DFT results

[r2SCAN ΔSCF on r2SCAN+rVV10 geometries] bare Co(0001), surface Co atom (bonded to 9 Co, and to S of the adsorbate; 0.1 Å above the adsorbate-free surface's top heavy atom; one of 2 alike) beside intact adsorbed EtSH, coverage 1.19 per nm² (remark: its lab check passed, but had no case like this; at best metastable, as a reacted form is lower; about the mean of a spin-split line): core-level Co 2p3/2 binding-energy shift (relative to the substrate's own line) = -0.06 eV, initial-state part of the Co 2p3/2 shift (relative to the substrate's own line) = -0.19 eV, final-state (screening) part of the Co 2p3/2 shift (relative to the substrate's own line) = 0.13 eV